ScCoNi (space group Imma) was studied in r2SCAN meta-GGA, where its crystal density equals 6.66 g cm⁻³.
PaCoP (space group P-3m1) was studied in r2SCAN meta-GGA, where its average QTAIM atomic volume of Pa equals 19.4 Å3, its average QTAIM atomic volume of Co equals 13.1 Å3 and its average QTAIM atomic volume of P equals 16.9 Å3.